First-principles data

DFT (LDA) gives the (010) surface of CdZnO2 in Cm (6.8 Å film) a calculated band gap of 1.0 eV.
In the lab, ZrN (Fm-3m) shows a work function of 3.9 eV. DFT-PBEsol predicts that the (110) face of rock salt zirconium nitride (8.1 Å film) has a work function of 2.9 eV.
DFT-PBEsol gives the Al_Si defect (3-fold site) in Si2CGe in R3m (1 in 14) a substitution energy of -1.5 eV.
PET-OMat-S (machine-learned potential) gives the (001) face of pyrite-type nickel diarsenide in Pa-3 (8.7 Å film) a surface energy of 0.7 J/m².
DFT (r2SCAN) predicts that the (001) face of pyrite-type palladium diarsenide (8.9 Å film) has a density of states within about 0.2 eV of the Fermi level of 0.380 states/eV per atom.
DFT-PBEsol gives a neutral O vacancy (site 4 of 5) in a sheet of Nb2O5 (28-atom cell) a height between the outermost atoms of 7.665 Å, a mean outward shift of the defect site's first shell of neighbours of 0.371 Å and a largest shift of a host atom of 0.376 Å.
DFT-PBE predicts that the (11-20) face of ordered LiCd0.5Zn0.5P in R3m (6.3 Å film) has an ionization energy of 4.4 eV.
PBE+D3(BJ) predicts that a (100)-cut slab of Mg3H2Cl4 (about 7 Å thick (on the ordered crystal's own axes), with I for the outermost Cl) has an ionization energy of 5.7 eV.
DFT-PBEsol predicts that the Ti_Ta defect in ZrTaC2 in R-3m (1 in 7) has a density of states within about 0.4 eV of the Fermi level of 0.273 states/eV per atom.
DFT (LDA) gives the (001) face of B1 rubidium chloride (19.6 Å film) an ionization energy of 6.2 eV.
MACE-MPA-0 (machine-learned potential) predicts that FeCoB in Pbcm (remark: without LO-TO splitting) has a highest zone-center phonon of 535 cm⁻¹.
DFT-PBEsol predicts that Mn2Fe5Co in C2/m has a density of 8.619 g/cm³, a mean distance to the nearest neighbour of 2.396 Å, a lattice constant a of 5.590 Å, a lattice constant b of 7.893 Å, a lattice constant c of 4.792 Å and a β of the conventional cell of 125.3 °.
WC gives InAlZnO4 in Cm a calculated band gap of 1.9 eV.
HSE03 gives a sheet of Sb2Se2Te in R-3m (1 layer) an ionization energy of 5.7 eV.
DFT-PBEsol predicts that the (010) face of MoFe in Cmme (6.3 Å film) has a magnetic moment of 1.0 μB per atom.
DFT (LDA) gives the (110) face of MnFe in Pm-3m (11.6 Å film) (remark: doubtful) a work function of 5.1 eV.
DFT-PBE predicts that the (10-10) surface of anti-CdI2-type Ti2O in P-3m1 (12.9 Å film) has a surface energy of 2.6 J/m².
r2SCAN+rVV10 gives a sheet of Pt4O4SeS3 in P3m1 (2 layers) a cleavage energy of 1.0 J/m².
DFT-PBEsol predicts that HfZr2SnO8 in P-1 has a hole mass (harmonic mean over directions) of 1.832 m_e and an energy of mixing from HfZr3O8 and HfSn3O8 in the C2/m structure of 13.45 meV/atom.
DFT-PBE predicts that the Hg_Al defect (next to 4 N) in Ga2Al2N3As in P3m1 (1 in 8) has a lattice constant a of 3.369 Å, a lattice constant c of 11.51 Å, a mean distance from the doped site to its 4 nearest neighbours of 2.286 Å and a change in volume per atom of 2.535 %.
DFT (LDA) predicts that the (100) face of ordered CdS0.5Se0.5 in P4/nmm (6.0 Å film) (remark: doubtful: it includes the strain energy of another functional's geometry) has a surface energy of 0.8 J/m².
DFT (LDA) gives NaScSTe in R3m a volume of 23 Å³ per atom.
DFT-PBE gives MnFeTe2 in P-3m1 a mean Fermi velocity of 3.626 10⁵ m/s and a largest spin moment on one atom of 3.529 μB.
PET-OMat-S (machine-learned potential) predicts that the Zn_In defect (site 1 of 2) in ordered Ga0.5In0.5As in P3m1 (1 in 8) has a substitution energy of 0.1 eV.
DFT-PBEsol gives the V_Na^{0} defect in Na2Li4InSb in R-3m (32-atom cell) a mean outward shift of the defect site's first shell of neighbours of -0.175 Å and a largest shift of a host atom of 0.731 Å.
DFT-PBEsol predicts that a (010)-cut slab of InPb (about 10 Å thick ({110} on the underlying cubic axes)) has a calculated band gap of 0.0 eV.
PBE0@PBE predicts that a 2D slab of SnSSe in C2/m (2 layers) has an electron affinity of 4.7 eV.
PBEsol+D3(BJ) predicts that the (11-20) face of zinc silicon nitride in P3m1 (4.6 Å film) (remark: doubtful: it includes the strain energy of another functional's geometry) has a surface energy of 1.9 J/m².
DFT-PBE gives the (100) face of W2Mo in C2/m (4.8 Å film) a density of states within about 0.2 eV of the Fermi level of 1.858 states/eV per atom.
SCAN gives HgPbS2 in P4/mmm (remark: doubtful: it includes the strain energy of another functional's geometry) an energy of mixing from PbS and HgS in the Fm-3m structure of 31.04 meV/atom.
DFT-PBE predicts that the B_i^{0} defect in ThCr2Si2-type BaPd2As2 (25-atom cell) has a largest shift of a host atom of 0.508 Å.
SevenNet-l3i5 (machine-learned potential) predicts that the (0001) face of InCu3O2 in R-3m (16.2 Å film) has a surface energy of 0.2 J/m².